r2SCAN+rVV10 run on (111) face of silicon with one hydrogen atom chemisorbed on each outermost atom, band of the rock of CH3 bonded to Si (the highest in wavenumber of 3 such; 3 modes per cell) at the reacting site after the step Si-H* + SiMe3(NMe2) → Si-SiMe3* + HNMe2, simulation cell of 1.2 nm² (remark: not checked against measurements; this method's intensities are noisy on Si and Ge, and weak ones by twofold or more; the product may have lower forms) finished: absolute IR intensity A per cell (E-field perpendicular to the surface) = 76 km/mol
PBEsol run on α-cristobalite SiO2(101) with 4.9 Si-CH3 per nm², band of the umbrella of CH3 bonded to Si (mixed with the Si-C stretch of CH3 bonded to Si; 8 modes per cell), simulation cell of 1.6 nm² (remark: not checked against measurements) finished: absolute IR intensity A per cell (E-field perpendicular to the surface) = 170 km/mol